{"compound": "NbNi5", "space_group": "F-43m", "system": "at 6 GPa", "method": "DFT-LDA", "density of states within about 0.2 eV of the Fermi energy [states/eV per atom]": 0.715}
{"compound": "IrIn6", "space_group": "P4/mmm", "system": "(110) plane strained biaxially by -1.5%", "method": "HISS", "density of states within about 0.2 eV of the Fermi energy [states/eV per atom]": 0.400, "strain energy [meV atom⁻¹]": 3.341, "mean in-plane stress σ_∥ (positive = tensile) [GPa]": -1.672}